Calculated properties

At the LAK level, a neutral cesium vacancy (16-fold site) in cesium beryllium phosphide Cs4BeP2 in R-3m, no. 166 (supercell size: 28 atoms) (remark: doubtful) shows a net spin magnetic moment per cell of 0.250 Bohr magnetons and a highest spin magnetic moment among all atomic sites of 0.022 Bohr magnetons.

At the r²SCAN+rVV10 level, a neutral scandium vacancy in scandium gold oxide ScAuO3 in Cmmm, no. 65 (supercell size: 30 atoms) shows a net spin magnetic moment per cell of 3 Bohr magnetons and a highest spin magnetic moment among all atomic sites of 0.459 Bohr magnetons.

At the r²SCAN+rVV10 level, a substitutional iron impurity at the platinum site in 1T-platinum disulfide (16.7% Fe doping) (remark: doubtful: the moment doesn't fit the electron count, so bands are partly filled on this k-mesh) shows a net spin magnetic moment per cell of 1.559 Bohr magnetons and a highest spin magnetic moment among all atomic sites of 1.582 Bohr magnetons.

At the r²SCAN level, a neutral arsenic vacancy (site 2 of 2) in strontium gold arsenide Sr8AuAs5 in I-4, no. 82 (supercell size: 28 atoms) shows a net spin magnetic moment per cell of 1 Bohr magnetons and a highest spin magnetic moment among all atomic sites of 0.106 Bohr magnetons.